tetragonal Ni4Mn (110) (I4/m), top layer Mn, then Ni | r2SCAN meta-GGA | WF: 3.71 eV
hexagonal Ga2Nd (10-11) (P6/mmm), top layer Ga, then Nd | r2SCAN meta-GGA | WF: 3.88 eV
cubic Be22W (100) (Fd-3m), top layer half a plane of Be, then Be | r2SCAN meta-GGA | WF: 4.89 eV
V3Cr2Ga (P4/mmm), (001) surface, ending in Ga over V | r2SCAN meta-GGA | WF: 4.02 eV
tetragonal Mo5Nb4Ta (001) (P4/mmm), top layer half a plane of Nb, then Mo, Nb, Mo, Nb, Mo and Nb | r2SCAN meta-GGA | WF: 3.52 eV
tetragonal Ga3Rh4Ti (100) (P4/mmm), top layer Rh2Ga2, then TiRh2Ga | r2SCAN meta-GGA | WF: 4.90 eV
orthorhombic lanthanum nickel dicarbide (LaNiC2) (Amm2), (011) slab, top layer half a plane of La, then Ni | r2SCAN meta-GGA | WF: 1.91 eV
C14 Laves phase Co2Nb (10-11), top layer Nb, then 2 Co | r2SCAN meta-GGA | WF: 4.21 eV